r2SCAN+D4 gives V2W3O14 (P21/m) a V/N of 12.9 Å^3/atom.